Task: estimate the PBEsol result for the rutile CrO2(100) surface (8.8 Å film).
Answer: E_surf 1.14 J/m^2

Q: What does PET-MAD-S 1.6 (machine-learned potential) give for the (110) surface of CsCl-type CsH (space group Pm-3m) (10.9 Å film)?
A: The E_surf is 0.18 J/m^2.

Task: estimate the LDA result for the (110) surface of Ti2AgIn (space group P4mm) (4.6 Å film).
Answer: E_surf 1.39 J/m^2

Task: estimate the CHGNet 0.3.0 (machine-learned potential) result for the MgZn2S3(010) surface (space group Cm, #8) (11.5 Å film).
Answer: E_surf 0.40 J/m^2